Computed values

C14H32N2O8P2 [P-1]
functional: r2SCAN+rVV10
gap slope with pressure: -95.5 meV/GPa
computed gap slope with log volume: 1.09 eV
computed least direct gap slope with log volume: 1.10 eV
hydrostatic bulk modulus: 11.4 GPa